Calculated properties

Within r2SCAN+rVV10, the (001) face of Rb₂SiS₃ (C2/m) is found to have a surface energy of 0.3 J/m².